Simulation summary

formula & symmetry & system & theory & remark & result \\
\hline
orthorhombic Cu2IrNi2 & Imm2, orthorhombic & - & r²SCAN & - & atomic volume 12 Å3/atom \\
Ge3Si3C2 & Pmm2 & -1.2% uniaxial strain along [001] & r²SCAN & - & atomic volume 16 Å3/atom \\
Ac2Lu4O8IBr & I4/mmm & - & r²SCAN & - & formation energy per atom -3.4 eV per atom \\
WAs & P4/nmm & on the lattice of WSi & MACE-MPA-0 (machine-learned potential) & - & G_VRH 190.3 GPa; isotropic Young's modulus in the Voigt–Reuss–Hill (VRH) scheme 502.7 GPa; elastic constant C11 670.6 GPa; elastic constant C12 394.8 GPa; elastic constant C13 367.0 GPa; elastic constant C33 619.2 GPa \\
orthorhombic ordered Hf2.5Zr0.5ZnO & Amm2, orthorhombic & - & PBEsol & - & atomic volume 16 Å3/atom \\
rhombohedral Ag2Cl6LaNa & R3, rhombohedral & 6 GPa & PBEsol & doubtful: it relaxed to a cell whose proportions differ from the given one's by over 8% & calculated minimum direct energy gap 2.462 eV \\
tetragonal Al2CoCu & P4/mmm, tetragonal & - & r²SCAN & - & near-Fermi-level density of states (DOS, window half-width ≈ 0.2 eV) 0.285 states/eV per atom; average Fermi velocity 7.350 10⁵ m/s; near-EF spin polarization -2.20 %; largest on-site spin moment 0.769 Bohr magnetons \\
orthorhombic Li2PdSr & Cmcm, orthorhombic & - & PET-OMat-S (machine-learned potential) & - & formation energy per atom -0.3 eV per atom \\
orthorhombic ordered Sn0.5Ge0.5Se & Pmn2_1, orthorhombic & - & r2SCAN+rVV10 & - & volumetric mass density 5.722 g/cm3; average nearest-neighbor distance 2.653 Å \\
tetragonal CuSi2V2 & P4/mbm, tetragonal & - & PBEsol & - & formation energy per atom -0.3 eV per atom \\
ScWF6 & Fm-3m & - & r²SCAN & - & formation energy per atom -3.0 eV per atom \\
cubic Pd7V & Fm-3m, cubic & - & r²SCAN & - & total magnetic moment per atom 0.2 μB/atom \\